First-principles data

## NH2 adsorbed on aminated monoclinic HfO2(001), with 3.8 bridging NH2 and 3.8 bridging OH per nm², coverage 0.95 per nm², intact
RPBE-D3//r2SCAN+rVV10 results
remark: not checked against measurements; the surface is metastable, as it has a lower form
adsorption energy E_ads (negative = exothermic): -0.97 eV

## NEt3 adsorbed on dried amorphous SiO2, with strained, exposed Si and 1.4 free OH per nm², coverage 0.69 per nm², intact
ωB97M-V//r2SCAN+rVV10 results
remark: the same calculation in r2SCAN+rVV10 missed its lab check; one small patch, and a learned potential made the glass; the surface is metastable, as it has a lower form
adsorption energy E_ads (negative = exothermic): -1.89 eV

## H₂S on the hydroxylated (0001) face of alpha-phase Al₂O₃ bearing 15.3 bridging OH nm⁻², coverage 0.73 per nm², intact
rev-vdW-DF2//r2SCAN+rVV10 results
remark: not checked against measurements
adsorption energy E_ads (negative = exothermic): -0.40 eV

## AlMe3 on F-terminated Si(100)-(2×1) with one F per dimer atom, coverage 0.85 per nm², intact
r2SCAN+rVV10 results
remark: not checked against measurements; counts from the monomer, though the vapour can be largely dimers; at best metastable, as a reacted form is lower in r2SCAN+rVV10
adsorption energy E_ads (negative = exothermic): -0.63 eV

## HCOOH on Ru(101̄5)
optB88-vdW//rev-vdW-DF2 results
remark: the same calculation in rev-vdW-DF2 missed its lab check; some starts fell apart, so it may be short-lived
E_ads (negative if bound): -1.29 eV
E_form (ref. H₂O(g), CH₄(g), H₂(g)): 0.62 eV